First-principles data

near-interface germanium interstitial in HfO2/SiO2/strained Si0.75Ge0.25(001) (lattice-matched in plane to Si), 7.0 Å into the Si0.75Ge0.25 from interface 4, the lower (001) face of Si0.75Ge0.25 against SiO2, bonded to 2 Ge + 4 Si at charge +2, bonded to 3 Si at charge -2 / HISS (remark: one site in one model; a metastable level in HSE06; the same calculation in HSE06 missed its lab check) / trap energy ET − EV for the +2/+1 transition, with respect to the Si0.75Ge0.25 valence band: 0.65 eV / trap energy ET − EV for the +1/0 transition, with respect to the Si0.75Ge0.25 valence band: 0.22 eV
interstitial H near the interface of nitrided SiO2 on Si0.75Ge0.25(110) strained to Si, on the a-SiO2 side, 5.1 Å from interface 2, bonds: 1 O at charge +1, 1 Si at charge -1 / HSE06 (remark: one site in one model; one charge is only metastable; its depth differs with its charge; this method missed its lab check) / trap energy ET − EV for the +1/0 transition, with respect to the Si0.75Ge0.25 valence band: 1.47 eV / conduction band minimum of Si0.75Ge0.25 minus the (+1/0) charge transition level: -0.57 eV / (+1/0) charge transition level above the a-SiO2 VBM: 5.31 eV / energy from the +1/0 transition level up to the amorphous SiO2 CBM: 2.16 eV / trap energy ET − EV for the 0/-1 transition, with respect to the Si0.75Ge0.25 valence band: -0.44 eV / conduction band minimum of Si0.75Ge0.25 minus the (0/-1) charge transition level: 1.34 eV
S on Si's site near the interface of pseudomorphic Si0.75Ge0.25 on Si(001), 2.1 Å on the Si side of interface 1, site bonded to 4 Si atoms / r2SCAN (remark: one site in one model; the same calculation in HSE06 missed its lab check) / trap energy ET − EV for the +1/0 transition, with respect to the Si0.75Ge0.25 valence band: 0.39 eV